Calculated properties

compound & space group & functional & ΔE$_{mix}$ vs. Cm Ga$_3$Al$_2$BAs$_6$ and Cm In$_3$Al$_2$BAs$_6$ [meV/atom] \\
\hline
In$_2$GaAl$_2$BAs$_6$ & Cm, No. 8 & hybrid DFT (HSE06) & -12.77 \\